With r2SCAN+rVV10, we obtain for the KEuAsSe₃(111̄) surface (space group P2₁/c) a surface energy of 0.4 J/m². With r2SCAN meta-GGA, we obtain for ZrSnTe4 (space group P2/m) a density of 5.85 g/cm³, an energy above competing phases of 80 meV/atom, a cohesive energy of 3.56 eV/atom and a states at Fermi level of 0.35 per eV per atom. Calculations on Pt₅ZnAs (space group P4/mmm) with r2SCAN+rVV10 yield a mean surface energy of the equilibrium shape of 1.82 J/m², a share of the equilibrium shape on its main form of face of 31 %, a flatness of the equilibrium shape of 1.28, an elongation of the equilibrium shape of 1, a sphericity of the equilibrium shape of 0.95 and a formation energy of a 5 nm particle of -0.120 eV per atom. With r2SCAN meta-GGA, we obtain for the Mn₃FeGe₂(112̄) surface (space group Cm) a surface energy of 1.2 J/m².